Computed values

- CrF₆Mg (P312), neutral native chromium interstitial (Crᵢ), pure-element reservoirs, 24-atom supercell: HSE06 (remark: doubtful: it includes the strain energy of another functional's geometry) formation energy E_f -7.97 eV
- CuS₄SbSn (Imma), neutral native copper interstitial (Cuᵢ), pure-element reservoirs, 28-atom supercell: r2SCAN+rVV10+SOC formation energy E_f 0.48 eV
- HfSe₄Ta (P3̄m1), neutral antisite tantalum on the hafnium sublattice (TaHf), pure-element reservoirs, 36-atom supercell: HSE06+D3(BJ) (remark: doubtful: it includes the strain energy of another functional's geometry) formation energy E_f 2.30 eV
- Ca₂LaN₂ (R3̄m), neutral antisite lanthanum on the calcium sublattice (LaCa), pure-element reservoirs, 35-atom supercell: LDA (remark: doubtful: it includes the strain energy of another functional's geometry) formation energy E_f -0.56 eV
- CdHgSTe (Pm), neutral Cd vacancy (next to 2 S and 2 Te), 24-atom cell, from the pure elements: HSE06 (remark: doubtful: it includes the strain energy of another functional's geometry) formation energy E_f 3.47 eV
- TiMo3Ga2C2 (P3m1), neutral Ga-on-Mo antisite (site 3 of 3), 32-atom cell, from the pure elements: r2SCAN formation energy E_f 2.44 eV
- C₈Hf₂Mo₃Ta₃ (P1), neutral antisite molybdenum on the tantalum sublattice (MoTa) (site 2 of 3), pure-element reservoirs, 32-atom supercell: r2SCAN+D3(BJ)-ATM formation energy E_f 1.64 eV
- HfMgO₄Zn (Imma), neutral antisite zinc on the hafnium sublattice (ZnHf), pure-element reservoirs, 28-atom supercell: MACE-MPA-0 (machine-learned potential) formation energy E_f 8.67 eV
- AsCuSr (I4₁md), neutral antisite copper on the arsenic sublattice (CuAs), pure-element reservoirs, 54-atom supercell: PET-OMat-S (machine-learned potential) formation energy E_f 2.72 eV
- Pt₂RhZn (Cmmm), neutral zinc-site vacancy (VZn), pure-element reservoirs, 32-atom supercell: BEEF-vdW (remark: doubtful: it includes the strain energy of another functional's geometry) formation energy E_f 1.40 eV
- Si5Ge3Sn2 (Cm), neutral Si-on-Sn antisite (next to 2 Ge and 2 Si), 30-atom cell, from the pure elements: LDA (remark: doubtful: it includes the strain energy of another functional's geometry) formation energy E_f -0.05 eV
- AlZn (P4/nmm), neutral antisite zinc on the aluminum sublattice (ZnAl), Zn-rich environment, 32 atoms per supercell: LDA (remark: doubtful: it includes the strain energy of another functional's geometry) formation energy E_f 0.14 eV
- Al₃In₂N₈Sc₃ (P2/m), neutral native nitrogen interstitial (Nᵢ), pure-element reservoirs, 32-atom supercell: PET-OMat-S+D3(BJ) (machine-learned potential) formation energy E_f 3.29 eV
- AsFr₂P₂ (Fmmm), neutral antisite phosphorus on the arsenic sublattice (PAs), pure-element reservoirs, 30-atom supercell: PBEsol formation energy E_f -0.16 eV
- BaAg2GeSSe3 (P1), neutral Se-on-S antisite, 32-atom cell, from the pure elements: PBEsol formation energy E_f 0.21 eV
- Al₄As₃Ga₂N₃ (P3m1), neutral gallium-site vacancy (VGa) (4-fold site), pure-element reservoirs, 36-atom supercell: r2SCAN formation energy E_f 0.62 eV